| compound | symmetry | case | method | remark | result |
|---|---|---|---|---|---|
| Mg6La4AgAu | Fmm2 | - | BEEF-vdW | - | density of states within about 0.4 eV of the Fermi level 0.936 states/eV per atom |
| PbCdSn2Te2Se2 | No. 47 | - | r²SCAN+rVV10 | - | volume 28.8 Å³/atom |
| HfIn3N4 | No. 221 | +0.8% biaxial strain in the (110) plane | GFN1-xTB (tight binding) | - | volume 14.7 Å³/atom |
| ReRh2 | No. 63 | at 7.5 GPa | GGA-PBEsol | without LO-TO splitting | top optical phonon 276 cm-1 |
| Ti2SiAsTe2 | No. 115 | - | HSE06+D3(BJ) | - | volume 18.9 Å³/atom |
| Pb2AlTaO6 | No. 225 | -3% biaxial strain in the (001) plane, other dimensions held | HSE | - | mean distance to the nearest neighbour 2.046 Å; shortest distance from O to its first shell of neighbours 1.853 Å; longest distance from O to its first shell of neighbours 1.983 Å |
| GeSiC | No. 8 | - | r²SCAN | - | density of states within about 0.2 eV of the Fermi level 0.092 states/eV per atom |
| CaLa2InN | No. 123 | - | GGA-PBEsol | - | volume 25.1 Å³/atom |